First-principles data

Y6Al2C (space group Fm-3m) was studied in r²SCAN, where its plasma frequency equals 2.37 eV, its rms Fermi velocity equals 2.61 ×10⁵ m/s and its resistivity times mean free path equals 24.4 ×10⁻¹⁶ Ω m².
MnFeZn$_{6}$ (space group P4/mmm) was studied in r²SCAN, where its plasma frequency equals 6.80 eV, its rms Fermi velocity equals 8.26 ×10⁵ m/s, its resistivity times mean free path equals 10.7 ×10⁻¹⁶ Ω m², its lowest plasma frequency equals 6.72 eV, its highest plasma frequency equals 6.96 eV and its resistivity times mean free path along best axis equals 9.75 ×10⁻¹⁶ Ω m².
Within r²SCAN, LiCa$_{2}$Pd$_{3}$ (space group R$\bar{3}$m) is found to have a plasma frequency of 4.37 eV, a rms Fermi velocity of 5.89 ×10⁵ m/s, a resistivity times mean free path of 17.0 ×10⁻¹⁶ Ω m², a lowest plasma frequency of 3.67 eV, a highest plasma frequency of 4.68 eV and a resistivity times mean free path along best axis of 15.3 ×10⁻¹⁶ Ω m².
Within r²SCAN, LaPd$_{2}$BiAs (space group P4/nmm) is found to have a plasma frequency of 3.75 eV, a rms Fermi velocity of 6.35 ×10⁵ m/s, a resistivity times mean free path of 22.8 ×10⁻¹⁶ Ω m², a lowest plasma frequency of 2.56 eV, a highest plasma frequency of 4.22 eV and a resistivity times mean free path along best axis of 17.8 ×10⁻¹⁶ Ω m².